Q: What does r2SCAN+rVV10 give for the (10-10) surface plane of hexagonal sodium tin nitride (NaSnN) (space group P6_3mc)?
A: The surface formation energy is 1.00 J/m^2.

Q: What does r2SCAN+rVV10 give for the (100) surface of Cs2Cu(SH)S (space group C2/m)?
A: The surface formation energy is 0.15 J/m^2.

Q: What does DFT-PBE give for the (010) surface plane of orthorhombic Ca2Au3 intermetallic (space group Cmcm)?
A: The surface formation energy is 0.54 J/m^2.

Task: estimate the DFT-r2SCAN result for the (0001) surface plane of trigonal lead tin telluride (Pb5Sn2Te8) (space group P-3m1).
Answer: surface formation energy 0.09 J/m^2

Task: estimate the r2SCAN+rVV10 result for the (221) surface plane of cubic CaRh intermetallic (space group Pm-3m).
Answer: surface formation energy 1.33 J/m^2

Task: estimate the r2SCAN+rVV10 result for the rock-salt CaTe(100) surface.
Answer: surface formation energy 0.46 J/m^2

Task: estimate the r2SCAN+rVV10 result for the (11-20) surface plane of rhombohedral silver titanium tantalum sulfide (AgTi2TaS6) (space group R-3).
Answer: surface formation energy 0.61 J/m^2

Q: What does DFT-r2SCAN give for the (0001) surface plane of trigonal calcium cobalt aluminum silicide (CaCo2Al4Si3) (space group P-3m1) (spin-paired calculation)?
A: The surface formation energy is 1.21 J/m^2.

Task: estimate the DFT-r2SCAN result for the monoclinic AlOF(110) surface (space group P2_1/c).
Answer: surface formation energy 0.93 J/m^2

Q: What does DFT-PBE give for the (041) surface plane of orthorhombic La2Ni2In intermetallic (space group Cmmm) (spin-paired calculation)?
A: The surface formation energy is 0.82 J/m^2.

Task: estimate the DFT-PBE result for the tetragonal Cr2B(110) surface (spin-paired calculation).
Answer: surface formation energy 3.82 J/m^2

Q: What does r2SCAN+rVV10 give for the (001) surface plane of tetragonal barium rhodium antimonide (BaRh2Sb2) (space group I4/mmm) (different surface termination)?
A: The surface formation energy is 0.79 J/m^2.